Simulation summary

the reaction TaO2F(g) + e⁻ → TaO2⁺(g) + F⁻(g) + e⁻ was studied in B2GP-PLYP-D3(BJ)//ωB97X-D3(BJ) (remark: not checked against measurements), where its thermochemical reaction threshold ΔE(0 K) equals 11.12 eV.
Within HSE06 hybrid DFT, an O vacancy with added H near the interface of amorphous SiO2 on amorphous InGaZnO4 (model 2) (6.6 Å into the amorphous InGaZnO4 from interface 1) (remark: one site in one model; the passivant doesn't stay bonded at the defect; not checked against measurements) is found to have a hydrogen binding energy (positive when bound, relative to the free atom) for a charge-conserving reaction at q = +1 of 3.84 eV.
vacant O site near the junction of Si2N2O with the (001) surface of Si (2.3 Å deep in amorphous Si2N2O measured from interface 2, site bonded to 2 Si atoms, Fermi level at the VBM of Si, O2 molecules as reservoir) was studied in HSE06 hybrid DFT (remark: one site in one model; includes a wider rearrangement of the stack; not checked against measurements), where its ΔEf, charge state +2 equals 6.24 eV and its ΔEf, charge state +1 equals 6.24 eV.
Within ωB97M-V//ωB97X-D3(BJ), gaseous WHCl3⁺ (cation of: trichlorohydridotungsten) is found to have a ground-state spin multiplicity (2S + 1) of 2.
the gas-phase dissociative electron attachment e⁻ + HfEt(NMe2)3 → HfEt(NMe2)2 + NMe2⁻ was studied in PBE0-D3(BJ)//ωB97X-D3(BJ) (remark: not checked against measurements), where its thermochemical reaction threshold ΔE(0 K) equals 3.65 eV.
Within scalar-relativistic Hartree-Fock, an isolated neutral Al–Rb atom pair (lowest electronic state found, relative to the separated-atom limit) (remark: not checked against measurements) is found to have an interaction energy at a separation of 1.1 Å of 76.44 eV, an interaction energy at a separation of 1.2 Å of 54.12 eV, an interaction energy at a separation of 1.3 Å of 38.26 eV, an interaction energy at a separation of 1.4 Å of 27.17 eV, an interaction energy at a separation of 1.5 Å of 19.49 eV and an interaction energy at a separation of 1.6 Å of 14.18 eV.
An O atom (bonded to 1 In and 2 Zn; 3.73 Å from the defect) at an O vacancy (charge 0; the missing O was bonded to 4 Zn; nearest metals Zn at 1.4 Å, Zn at 1.7 Å, Zn at 2.1 Å, Zn at 2.5 Å and Zn at 3.6 Å) in amorphous In-Zn-O with In:Zn = 1:5 was studied in r2SCAN meta-GGA (remark: not checked against measurements; a learned potential made the glass; with the core hole its sign may differ), where its initial-state O 1s core-level binding energy shift relative to the O average in the defect-free film equals -0.02 eV and its initial-state ΔBE(O 1s) vs. the same atom without the defect equals 0.21 eV.
Within LAK, simple cubic Sb (at the r2SCAN equilibrium geometry) (remark: without dispersion, so weakly bound layers or chains may lie too far apart; the lattice has imaginary phonons at 295 K in one or more functionals) is found to have a ρ₀λ product (constant mean free path approximation) of 7.43 ×10⁻¹⁶ Ω m².
the reactant complex of the gas-phase ligand exchange MoI4 + Al(CH3)3 → Mo(CH3)I3 + Al(CH3)2I (triplet) was studied in ωB97X-D3(BJ), where its separation of the aluminum and iodine atoms between which the reaction forms a bond equals 2.92 Å and its Al-I Mayer bond order (bond formed by the reaction) equals 0.24.
Within HSE06 hybrid DFT, a vacancy of O next to a vacancy of Si in Si2N2O in Cmc21 (charge 0, spin 1, about C1 symmetry, nucleus: Si with 1 O at 1.63 Å and 3 N at 1.69 to 1.74 Å, 1.69 Å from the atom with the most spin, the higher in isotropic coupling's size of 2 such) (remark: the ground state is unsure) is found to have a spin density integrated over the atom's Voronoi cell of 0.006 electrons, a net s-electron spin within the atom's projector augmented-wave sphere of -0.003 electrons, a p-projected spin magnetization within the atom's PAW sphere of -0.005 electrons and a d-orbital spin population in the atom's PAW sphere of 0.010 electrons.
O on N's site in beta-Si3N4 in P63/m (2c (on the threefold axis) N site, charge +1, no free-carrier scattering, averaged over directions) was studied in r2SCAN + T-matrix and Boltzmann transport (remark: this method missed its lab check on dopants that give free carriers; the defect's scattering is probably a little low; this method makes the pure crystal's conductivity far too high), where its lattice thermal conductivity κL (300 K, 1e17 defects/cm³) equals 205 W/m·K, its κ_lat(300 K) at a defect concentration of 1×10¹⁸ cm⁻³ equals 205 W/m·K, its lattice heat conductivity for 1 × 10¹⁹ defects per cubic centimeter at room temperature equals 203 W/m·K, its lattice heat conductivity for 1 × 10²⁰ defects per cubic centimetre at room temperature equals 187 W/m·K and its lattice thermal conductivity at room temperature for a defect concentration of 1 × 10²¹ cm⁻³ equals 131 W/m·K.
Within HSE06 on r2SCAN+rVV10 geometries, polar orthorhombic (Pca21) ZrO2 with Y on 6.25% of the cation sites and Ta on 6.25% of the cation sites ((001) film at +2% biaxial strain, one quasi-random Zr28Y2Ta2O64 cell, uniform polarization reversal through the tetragonal structure) (remark: the band's highest image may be no saddle; the tetragonal structure is no minimum here, so the path may pass by others) is found to have a calculated energy gap (at the transition state) of 5.5 eV.
Within HSE06 hybrid DFT, (Sr, Hf)-codoped w-AlN with Sr on 4.17% and Hf on 4.17% of cation sites (cell and ions relaxed to zero stress, single Al44Sr2Hf2N48 SQS cell) (remark: the same calculation in r2SCAN+rVV10 missed its lab check) is found to have an electronic dielectric constant in the basal plane of 4.34 and a high-frequency dielectric constant parallel to the c axis of 4.53.
the reaction cyclo[CH2CH2CHCHCH]* → CpH* + H* on Si-terminated MnP-type RhSi(011) (axes b < a < c) was studied in harmonic transition-state theory on optB88-vdW//rev-vdW-DF2 (remark: the same calculation in rev-vdW-DF2 missed its lab check on barriers), where its base-10 logarithm of the forward reaction rate constant in s⁻¹ at 200 °C equals 6.0, its base-10 logarithm of the forward reaction rate constant in s⁻¹ at 300 °C equals 7.4, its base-10 logarithm of the forward reaction rate constant in s⁻¹ at 400 °C equals 8.3 and its log10 of the site-normalized backward rate constant in s⁻¹ at unit coverages, 300 °C equals 5.5.
Within r2SCAN+rVV10, Co adatom on freestanding perfect graphene, biaxially stretched by 4% (remark: not checked against measurements) is found to have a through-plane migration barrier across the sheet from the landing site of 4.42 eV.
The etch step *Ga + *AsH2 + HCl(g) → *Ga-Cl + AsH3(g) (HCl turning AsH2 into AsH3; once the site has reacted with 1 HCl) on GaAs(110), with one OH on each top Ga and one H on each top As (A = 1.35 nm² per surface cell) was studied in HSE06-D3(BJ)//r2SCAN+rVV10 (remark: not checked against measurements; a barrierless path may exist; a higher saddle may lie on the way; a lower path may exist; a surface atom is also pulled from its site; other bonds change too; the saddle covers only a later part of the step; the surface is metastable, as it has a lower form), where its activation energy from the adsorbed state equals 0.78 eV.
removal of the CH3NC(CH3)NCH2 ligand from adsorbed Ru(CH3NC(CH3)NCH2) on Ru(0001) to form Ru* + CH3NC(CH3)NCH2* was studied in RPBE//rev-vdW-DF2 (remark: this method puts whole depositions too far uphill), where its reaction energy with each species adsorbed separately equals -0.01 eV.
Within r2SCAN+rVV10, Pca2₁ HfO2 with La on 6.25% and Ta on 6.25% of the cation sites (cell and ions relaxed to zero stress, single Hf28La2Ta2O64 SQS cell) is found to have an O effective coordination number of 3.3 and a mean O bond length of 2.131 Å.
Within rev-vdW-DF2, Zn11Ir2 in I-43m, cubic is found to have an ω_max (no LO–TO splitting) of 236 1/cm, a ZPE of 0.024 eV atom⁻¹ and a molar vibrational entropy at 298 K (per mole of formula units) of 512.7 J/(mol K).
Within r2SCAN+rVV10, the reaction Si* + CF3COOH(g) → Si(CF3COO)* + H* (on O) at a top Si atom (originally bonded to 4 O) on amorphous SiO2 with 1.4 free OH per nm² (A = 1.45 nm² per surface cell) (remark: not checked against measurements; one patch of a glass that a learned potential made; the site is in a strained three-membered ring; the surface is metastable, as it has a lower form) is found to have a reaction energy of the ligand's uptake of -1.73 eV.
Within r2SCAN+rVV10, Ru adatom on porous free-standing graphene lacking one six-atom ring, the 6 dangling-bond edge atoms each capped by one H (at its final position after adsorption) is found to have a Bader charge of Ru of 0.48 e, a Hirshfeld magnetic moment of Ru of 1.71 μB, a spin moment of the whole cell (N↑ − N↓) of 2 μB and a minimum Ru–C distance of 2.14 Å.
gaseous PH2(NCO) (name: (isocyanato)phosphine) was studied in CCSD(T)//ωB97X-D3(BJ) (remark: not checked against measurements), where its vertical ionization energy equals 9.98 eV, its first adiabatic ionization energy equals 9.35 eV, its AEA (anion consists of loosely bound fragments) equals 0.31 eV and its vertical detachment energy of the anion (weakly bound fragments) equals 2.72 eV.
wurtzite Al0.75Sc0.25N:Mg (18.8% of cation sites) with compensating N vacancies (6.25% of N sites) (cell and ions relaxed to zero stress, single Al27Sc12Mg9N45 SQS cell) was studied in r2SCAN+rVV10, where its mean Bader net atomic charge on aluminum equals 2.49 e, its mean Bader net atomic charge on magnesium equals 1.68 e, its mean Bader net atomic charge on scandium equals 1.88 e and its mean Bader net atomic charge on nitrogen equals -2.33 e.
CO2 on F-terminated monoclinic ZrO2(-111), 18.0 F per nm² (molecular adsorbate, areal density 0.75 nm⁻²) was studied in rev-vdW-DF2//r2SCAN+rVV10 (remark: not checked against measurements; the surface is metastable, as it has a lower form), where its binding energy to the surface (negative if bound) equals -0.23 eV.
An O atom (bonded to 2 Ga and 1 Zn at 1.83 to 1.89 Å) in non-crystalline In–Ga–Zn oxide with [In]:[Ga]:[Zn] = 1:3:2 (quenched structure 4, no defects) was studied in HSE06 on r2SCAN geometries (remark: such values missed their lab check; a learned potential made the glass), where its electric quadrupole coupling constant C_Q of the O-17 nucleus equals 5.45 MHz.
Within PBE0-D3(BJ)/SMD//B3LYP-D4, the aqueous cleavage of the Hf-O bond of Hf(OH)3-OTi(OH)3 (a cluster model of doped or mixed HfO2) by water (3 extra explicit H2O, pure water, hydrolysis reaction) (remark: this method missed its lab check; the metal has fewer neighbors than in many solids, so may react far more easily than its film; the metal may hold too few waters; ωB97M-V's barriers on metals are below measured ones; forms with a further bridge, which can be much lower, were left out) is found to have a Δ‡G at 25 °C (greatest increase from the reactants or any preceding local minimum) of 66.9 kJ/mol and a log10(k_Eyring/s⁻¹) per bond at 25 °C in pure water of 1.1.
Within r2SCAN meta-GGA, a Ga antisite on the Zn site adjacent to a substitutional N impurity at the O site in ZnGaInO4 in P2/m, monoclinic (cation-ordered cell, minimum-energy defect configuration for every charge state) (remark: the supercell may bias an open shell's anisotropy; not checked against measurements) is found to have a change in formation energy per unit tensile biaxial strain in the (001) plane for charge state +1 with the Fermi level at the valence band maximum of 83 meV/% and a strain sensitivity of the charged-state formation energy at the VBM, q = +1, uniaxial tensile stress along [100], signed per unit tensile strain of 23 meV/%.
A substitutional Re impurity at the Ni site in AlNi in Pm-3m, cubic was studied in RPBE (remark: not checked against measurements), where its formation energy above that of the most favorable Re site, at the Ni-rich extreme where the formation energy of a native defect falls to zero equals 0.00 eV, its formation energy above that of the most favorable Re site, at the Al-rich extreme where the formation energy of a native defect falls to zero equals 0.00 eV and its formation energy relative to the most stable Re site, at the midpoint of the chemical potential range equals 0.00 eV.
Within HSE06 hybrid DFT, the Al self-interstitial in alpha-Al2O3 in R-3c, rhombohedral (charge +2, spin 1/2, about C3 symmetry, nucleus: O with 4 Al at 1.77 to 2.11 Å, 1.77 Å from the atom with the most spin, mean of 3 alike) (remark: this charge is never the stable one) is found to have a p-projected spin magnetization within the atom's PAW sphere of 0.009 electrons.
the aqueous cleavage of the Si-O bond of Si(OSiH3)F2-OSiH3 (a cluster model of SiO2) by water (helped by NH4⁺) (extra explicit waters: 3, etchant: 1 M, mechanism: associative) was studied in LC-ωPBE-D3(BJ)/SMD//B3LYP-D4 (remark: this method missed its lab check), where its Δ‡G at 25 °C (greatest increase from the reactants or any preceding local minimum) equals 58.7 kJ/mol and its decadic logarithm of the Eyring–Polanyi rate per bond in s⁻¹ at 25 °C with etchant at 1 mol dm⁻³ equals 2.5.
strontium-doped HfO2 in the polar Pca2_1 phase, Sr on 9.38% of cation sites with compensating V_O on 4.69% of O sites (cell and ions relaxed to zero stress, single Hf29Sr3O61 SQS cell) was studied in r2SCAN+rVV10 (remark: the polar phase is strongly distorted), where its Z*(Sr), mean equals 2.59 e, its Z*(Hf), mean equals 5.14 e and its Z*(O), mean equals -2.57 e.
The (001) surface of Rh2Si in Pnma, orthorhombic (outer planes as cut: Si/Rh/Rh/Si at depths of 0.0/0.7/1.5/2.1 Å, axes: 5.5 × 3.9 × 7.4 Å) was studied in rev-vdW-DF2 (remark: not checked against measurements), where its workfunction equals 5.0 eV.